Calculated properties

InAlSb2 (I-42d) by r2SCAN+rVV10 → formation enthalpy -0.2 eV atom⁻¹
CeB2C (No. 166) by r2SCAN → formation enthalpy -0.6 eV atom⁻¹
Cu3Al (Pmmn) by revTPSS → formation enthalpy -0.2 eV atom⁻¹ [expt.: Cu3Al (phase not stated): formation enthalpy = -16.8 kcal/mol (298 K)]
CrFe3As4 (No. 6) by r2SCAN → formation enthalpy -0.1 eV atom⁻¹
scheelite-type LiBiF4 by r2SCAN → formation enthalpy -2.8 eV atom⁻¹
Cr3NbS8 (No. 166) by r2SCAN → formation enthalpy -0.9 eV atom⁻¹
KAg2Cl3 (No. 164) by r2SCAN+rVV10 → formation enthalpy -1.2 eV atom⁻¹
CoZnGa (No. 47) by r2SCAN → formation enthalpy -0.1 eV atom⁻¹
ScTiO (No. 129) by r2SCAN → formation enthalpy -2.1 eV atom⁻¹
EuIr2Si2 (No. 139) by r2SCAN → formation enthalpy -1.1 eV atom⁻¹
Nb14S5 (Pnma) by r2SCAN → formation enthalpy -0.6 eV atom⁻¹
1T-vanadium disulfide by r2SCAN+rVV10 → formation enthalpy -1.0 eV atom⁻¹
Fe5Ga (No. 12) by r2SCAN → formation enthalpy -0.1 eV atom⁻¹
NaSr4B3N6 (No. 229) by r2SCAN → formation enthalpy -1.3 eV atom⁻¹
Fe4Ni5 (No. 139) by r2SCAN → formation enthalpy -0.1 eV atom⁻¹
HfCuSn (No. 186) by r2SCAN → formation enthalpy -0.3 eV atom⁻¹
RbH3P2O6 (P-1) by r2SCAN+rVV10 → formation enthalpy -1.8 eV atom⁻¹
SrCaSi (Pnma) by r2SCAN → formation enthalpy -0.5 eV atom⁻¹
HfV2O6 (C2/m) by r2SCAN+U → formation enthalpy -2.9 eV atom⁻¹
La2Ir2Cd (C2/c) by r2SCAN → formation enthalpy -0.7 eV atom⁻¹
Ga2AlN3 (No. 44) by r2SCAN → formation enthalpy -1.0 eV atom⁻¹
CaAs2O6 (No. 162) by r2SCAN → formation enthalpy -1.9 eV atom⁻¹
tetragonal copper chromite (No. 141) by r2SCANh → formation enthalpy -2.0 eV atom⁻¹ [expt.: formation enthalpy = -1293 kJ/mol (298 K)]
CuBe2GaSe4 (No. 121) by r2SCAN → formation enthalpy -0.7 eV atom⁻¹